Computed values

PBEsol predicts that the Hf vacancy on Al/Hf-terminated CrB-type HfAl(111) (ideal cut, lowest-energy termination) (remark: not checked against measurements; its lowest form is Al vacancy plus Al on Hf's site) has an effective formation energy (against the bulk, stoichiometric crystal at 300 °C) of 0.77 eV.
DD-PBE0 on HSE06 geometries predicts that a vacancy of Si in 4H-SiC [P63mc] (4H polytype, charge -1, spin 3/2, on the hexagonal site of Si, about C3v symmetry, nucleus: Si with 4 C at 1.84 to 1.90 Å, 1.84 Å from the atom with the most spin, mean of 3 alike) (remark: the isotropic part lacks core polarization) has an isotropic ²⁹Si hyperfine coupling a of 7.33 MHz and an axial ²⁹Si hyperfine coupling b (A∥ = a + 2b) of -0.15 MHz.
r2SCAN predicts that polar orthorhombic (Pca21) Hf0.25Zr0.75O2 with Sr on 3.12% of the cation sites and compensating vacancies on 1.56% of the O sites (stress-free, one quasi-random Zr24Hf7SrO63 cell, single domain, axis 1 the long one and 3 along the polarization as counted from fluorite) (remark: not checked against measurements) has a piezoelectric constant d33 of -1.7 pm/V, a piezoelectric constant d31 of -3.3 pm/V, a piezoelectric constant d32 of -3.3 pm/V, a piezoelectric constant d15 of -3.9 pm/V, a piezoelectric constant d24 of 7.4 pm/V and a piezoelectric constant d33,f of a clamped film (along c) of -3.74 pm/V.
rev-vdW-DF2 predicts that the reaction Ni(EtCp)* + H* → Ni* + EtCpH* on Ni-terminated δ-Ni2Si(100) (axes b < a < c) (EtCpH: 1-ethylcyclopentadiene) (remark: this method puts whole depositions too far uphill) has a reaction energy (each species adsorbed separately) of 0.11 eV.
HSE06 on r2SCAN geometries predicts that a Ga atom (bonded to 5 O; 3.79 Å from the defect) at an O vacancy (charge +2; the missing O was bonded to 3 Ga; nearest metals Ga at 2.1 Å, Ga at 2.6 Å, Ga at 2.7 Å, Ga at 3.1 Å and Ga at 3.4 Å) in amorphous oxide of In and Ga in the atomic ratio 1:5 (remark: such values missed their lab check; a learned potential made the glass; includes a lasting rearrangement of the glass) has a quadrupole coupling C_Q of ⁷¹Ga of -13.2 MHz.
r2SCAN+rVV10//rev-vdW-DF2 gives CC(C)O* → CCO* + C* on Ru(10-15) (remark: not checked against measurements) a reaction energy (each species adsorbed separately) of -0.67 eV.
r2SCAN gives an O atom (bonded to 1 In and 3 Zn; 3.48 Å from the defect) at an O vacancy holding one H (charge -1; as H on metal; the missing O was bonded to 1 Ga and 2 Zn; nearest metals Zn at 1.9 Å, Ga at 2.0 Å, Zn at 2.1 Å, Ga at 2.6 Å and Zn at 2.9 Å) in non-crystalline InGaZnO4 (remark: not checked against measurements; a learned potential made the glass; metals trap two of the electrons, and in HSE06 such forms are almost never as stable as charge +1; includes a lasting rearrangement of the glass; without the cell's charged background, about 0.2 eV higher per unit of positive charge; with the core hole its sign may differ) an initial-state O 1s binding-energy shift (relative to its element's mean in the defect-free film) of 0.42 eV and an initial-state O 1s binding-energy shift (relative to the same atom without the defect) of 0.21 eV.
HSE06 gives monoclinic (P21/c) ZrO2 with Ti on 6.25% of the cation sites (stress-free, one quasi-random Zr30Ti2O64 cell) (remark: not checked against measurements) a shortest edge of the pseudocubic cell of 5.131 Å, a middle edge of the pseudocubic cell of 5.174 Å and a longest edge of the pseudocubic cell of 5.317 Å.
unimolecular rate theory on PBE0-D3(BJ) predicts that gaseous Nb((CH3)3CN)(N(CH3)2)3 (p = 10 Pa, p(N2) = 100 Pa) (remark: the same calculation in ωB97M-V missed its lab check on main-group rates) has a log10 of an upper bound on the total one-step unimolecular decomposition rate in s⁻¹ (100 °C) of -13.0, a log10 of an upper bound on the total one-step unimolecular decomposition rate in s⁻¹ (200 °C) of -6.3, a log10 of an upper bound on the total one-step unimolecular decomposition rate in s⁻¹ (300 °C) of -1.9, a log10 of an upper bound on the total one-step unimolecular decomposition rate in s⁻¹ (400 °C) of 1.2 and a temperature at which an upper bound on the total one-step unimolecular decomposition rate reaches 0.01 s⁻¹ of 295 °C.
rev-vdW-DF2 predicts that the reaction NH2* + O* → NH* + OH* on Ni/Si-terminated NiSi(010) (axes b < a < c) has a N-H distance in the transition state (breaking bond) of 1.23 Å, a H-O distance in the transition state (forming bond) of 1.36 Å, a magnitude of the transition state's imaginary frequency (rigid slab) of 1080 cm-1, a net Bader charge on the adsorbate in the transition state of -2.21 e and a zero-point correction to the forward barrier of -0.13 eV.
rev-vdW-DF2//r2SCAN+rVV10 gives hexafluorobutadiene adsorbed on fluorinated monoclinic HfO2(001), with 7.6 bridging F per nm² (molecular adsorption, coverage 0.95 nm⁻²) (remark: not checked against measurements; one of several forms of this termination; the surface is metastable, as it has a lower form; at best metastable, as a reacted form is lower in r2SCAN+rVV10) an adsorption energy (negative if bound) of -0.34 eV.
ωB97X-D3(BJ) gives gaseous MoCl4(NCMe)2⁺ (doublet, cation of: bis(acetonitrile)tetrachloromolybdenum) a Hirshfeld spin population on each acetonitrile ligand of 0.02.
HSE06 predicts that an oxygen divacancy (Vac_O–Vac_O) in monoclinic zirconium oxide (charge +1, spin 1/2, on the O site with 4 Zr at a mean 2.21 Å and the O site with 3 Zr at a mean 2.09 Å, about C1 symmetry, nucleus: Zr with 6 O at 2.03 to 2.26 Å, with the most spin) has a net spin on the atom (in its Voronoi cell) of 0.260 electrons, a net s spin on the atom (in its PAW sphere) of 0.021 electrons, a net p spin on the atom (in its PAW sphere) of 0.007 electrons, a net d spin on the atom (in its PAW sphere) of 0.090 electrons and a net f spin on the atom (in its PAW sphere) of 0.001 electrons.
r2SCAN+rVV10 with spin–orbit coupling predicts that a vacancy of S beside a vacancy of S across the layer in free-standing monolayer 2H-MoS2 (remark: such values missed their lab check) has a transition level above valence band (+1/0) of -0.35 eV, a transition level below conduction band (+1/0) of 2.08 eV, a transition level relative to the vacuum level (+1/0) of -6.48 eV, a transition level above valence band (0/-1) of 1.48 eV, a transition level below conduction band (0/-1) of 0.25 eV and a transition level relative to the vacuum level (0/-1) of -4.65 eV.
r2SCAN ΔSCF on r2SCAN+rVV10 geometries gives a Cl atom (bonded to Al of the surface) of reacted HCl (split into Cl (on Al) and H (on O)) on a-Al2O3 functionalized with OH at 7.2 groups/nm² (surface concentration Γ = 0.90 nm⁻²) (remark: its lab check passed, but had no case like this; one small patch, and a learned potential made the glass; the surface is metastable, as it has a lower form; other products may be lower) a core-level Cl 2p3/2 binding energy (from the vacuum level of the adsorbate-free surface, calibrated to one measured line) of 204.10 eV.
optB88-vdW//rev-vdW-DF2 predicts that the reaction MoCl4* + B* → MoCl3* + BCl* on the Mo(111) surface (remark: this method puts whole depositions too far uphill) has a reaction energy (each species adsorbed separately) of -1.21 eV.
harmonic transition-state theory on optB88-vdW//rev-vdW-DF2 gives the surface reaction CH3CH* → CH3C* + H* on the Si-terminated PtSi(011) surface (axes b < a < c) (remark: the same calculation in rev-vdW-DF2 missed its lab check on barriers; the surface itself rearranges) a log10 of the backward rate constant in s⁻¹ (300 °C, per site at unit coverages) of 2.1.
optB88-vdW//rev-vdW-DF2 predicts that COH adsorbed on the Ir (111) facet (remark: the same calculation in rev-vdW-DF2 missed its lab check) has a formation energy (against CH4(g), H2O(g) and H2(g)) of 0.83 eV.
B2GP-PLYP-D3(BJ)//ωB97X-D3(BJ) gives dissociative electron attachment to gas-phase SiH2(C2H4) producing SiH2⁻ and C2H4 (remark: not checked against measurements) a thermochemical threshold energy at 0 K of 0.89 eV.
transition-state theory on r2SCAN+rVV10 predicts that the reaction MoO2Cl2 → MoO2Cl* + Cl* at a full inhibitor layer of acetic acid (bound by AcOH → C2H3O2* + ½ H2; 6.7 per nm²), less one molecule per cell, on bare Cu(111) slab (1.48 nm² surface unit cell, gas-phase pressure of 10 Pa) (remark: not checked against measurements; from a constrained structure, not a true saddle; the inhibitors move aside, over an unknown barrier; the top may be a constrained point on the way into the layer; with estimated vibrations) has a log10 of the reverse rate constant in s⁻¹ (400 °C) of 7.3 and a log10 of the forward rate per site in s⁻¹, ignoring the reverse reaction (400 °C) of 4.2.
rev-vdW-DF2 predicts that Zr in place of one Si atom in the top plane of the Si-terminated tetragonal MoSi2(112) surface has a height of Zr above the clean surface's top atoms of 0.33 Å, a displacement of Zr from the lattice site of 0.39 Å, a distance from Zr to the nearest Mo of 2.64 Å, a distance from Zr to the nearest Si of 2.74 Å, a Bader charge of Zr of 1.18 e and a largest displacement of a host atom of 0.17 Å.
harmonic transition-state theory on RPBE//rev-vdW-DF2 gives the dissociation step *CH3C(CH)NC(CH3)N → *CH3C(CH)N + *CH3CN on the (110) facet of NiAl terminated by both Al and Ni a log10 of the forward rate constant in s⁻¹ (200 °C) of -1.8, a log10 of the forward rate constant in s⁻¹ (300 °C) of 0.8, a log10 of the forward rate constant in s⁻¹ (400 °C) of 2.7 and a log10 of the backward rate constant in s⁻¹ (300 °C, per site at unit coverages) of 2.8.
B2GP-PLYP-D3(BJ)//ωB97X-D3(BJ) gives the gas-phase dissociative electron attachment e⁻ + AlHMeCl → AlHCl + CH3⁻ (remark: not checked against measurements) a thermochemical threshold energy at 0 K of 3.50 eV.
transition-state theory on optB88-vdW//r2SCAN+rVV10 predicts that Hf(NO3)4 adsorbed on a full inhibitor layer of acetic acid (bound by AcOH + OH* → C2H3O2* + H2O; 3.4 per nm²), less one molecule per cell, on amorphous SiO2 with 4.1 OH per 100 Å² of surface (1.45 nm² surface unit cell, gas-phase pressure of 10 Pa) (remark: not checked against measurements; one patch of a glass that a learned potential made; the slab has a lower form; with estimated vibrations) has a log10 of the equilibrium fractional coverage by the intact molecule, ignoring reactions (250 °C) of -1.6.